Simulation summary

Within DFT-r2SCAN, the (001) surface plane of Sr$_2$Al in #12 is found to have a work function of 2.52 eV.

Ba$_3$Cr$_2$O$_8$ in #15 was studied in r2SCAN+U, where its computed band gap equals 0.61 eV.

Cu10Mg5Hf3Ti2O20 in C2/m was studied in DFT-HSE06, where its net magnetic moment equals 0.00 μB/atom.

Th$_2$S$_3$ in #62 was studied in DFT-HSE06, where its computed band gap equals 0.00 eV.

Within r2SCAN+rVV10, the (211) surface plane of ordered Na$_{1.5}$Li$_{1.5}$SbF$_6$ in #230 is found to have a surface energy of 0.33 J/m2.

Y$_2$O$_2$S in #164 (temperature: 300, grain: 20) was studied in Boltzmann equation in PET-MAD, on a structure that the potential relaxed and DFT didn't, where its share of the lattice thermal conductivity that is tunnelling between modes at 300 K by the Boltzmann equation in a learned potential equals 0.92 %, its share of the heat-carrying phonons' scattering that is by four-phonon collisions at 300 K by the Boltzmann equation in a learned potential equals 3.9 %, its free path beyond which half of the heat is carried at 300 K by the Boltzmann equation in a learned potential equals 42.7 nm, its lattice thermal conductivity along a at 300 K by the Boltzmann equation in a learned potential equals 15.48 W/(m K), its lattice thermal conductivity along b at 300 K by the Boltzmann equation in a learned potential equals 15.48 W/(m K) and its lattice thermal conductivity along c at 300 K by the Boltzmann equation in a learned potential equals 10.92 W/(m K).

The (0001) surface plane of Li$_2$Zr$_3$N$_4$ in #166 was studied in DFT-r2SCAN, where its work function equals 2.44 eV.

Within QSGW, HgCd$_5$O$_6$ in #12 is found to have a computed band gap of 1.19 eV.

Na$_2$TaN$_2$ in #166 was studied in r2SCAN+rVV10, where its formation energy equals -0.86 eV/atom.

Within TASK, Na6BaSn2O6 in R-3 is found to have a computed band gap of 3.80 eV.

The (102) surface of BeSnP2 in I-42d was studied in DFT-r2SCAN, where its surface energy equals 1.04 J/m2.

BaNbVO$_6$ in #26 was studied in r2SCAN+rVV10, where its density equals 5.36 g/cm³, its energy above competing phases equals 62 meV/atom and its cohesive energy equals 6.39 eV/atom.

Within r2SCAN, from the optical spectrum, SrNiH$_3$ in #194 is found to have a plasma energy of the free electrons of 3.03 eV.

K$_2$Pd$_3$Te$_4$ in #70 (temperature: 300) was studied in DFT-r2SCAN, where its lattice thermal conductivity along c at 300 K by the Boltzmann equation in r2SCAN equals 0.22 W/(m K).

CaCoO3 in Pnma was studied in DFT-r2SCAN, where its formation energy equals -1.96 eV/atom.

Within DFT-r2SCAN, ordered ScSe$_{0.5}$S$_{0.5}$ in #194 is found to have a shear modulus of 59 GPa and a Young's modulus of 147 GPa.

Cs$_2$NiTe$_2$ in #55 (temperature: 600, bands: hse06, carriers: electrons, doping: 21) was studied in strained cells' levels (r2SCAN, without spin-orbit coupling), where its electrons' deformation potential equals 0.5 eV.

ScAl$_2$V$_8$(BO$_3$)$_{11}$ in #155 was studied in DFT-r2SCAN (remark: the magnetic order is undecided), where its net magnetic moment equals 0.29 μB/atom.

Within DFT-HSE06, Al$_2$WSiON$_4$ in #156 is found to have a computed band gap of 2.29 eV.

Within DFT-r2SCAN, CaPt$_3$O$_6$ in #65 (temperature: 300) is found to have a lattice thermal conductivity along c at 300 K by the Boltzmann equation in r2SCAN of 50.54 W/(m K).

In$_2$Sn$_2$Te$_3$ in #166 was studied in r2SCAN+rVV10, where its bulk modulus equals 30 GPa.

Within DFT-r2SCAN, TiV$_2$Pt$_6$ in #71 is found to have a bulk modulus of 237 GPa.

Y$_2$Sc$_3$Se$_5$ in #166 was studied in DFT-r2SCAN, where its density equals 5.40 g/cm³, its energy above competing phases equals 30 meV/atom, its cohesive energy equals 5.17 eV/atom and its states at Fermi level equals 0.59 per eV per atom.

Within DFT-HSE06, NiPtO3 in R3c is found to have a largest atomic moment of 1.68 μB, a magnetisation of 0.00 T and a lead of parallel spins over the best other order of -11 meV per magnetic atom.